First-principles data

| Formula | Space group | System | Functional | E_surf [J m⁻²] |
|---|---|---|---|---|
| (11-20) BaMgBiH surface | #156 | film 9.6 angstroms in thickness | GGA-PBEsol | 0.6 |
| (110) NbRh8 surface | #139 | film 11.4 angstroms in thickness | r²SCAN+SOC | 2.4 |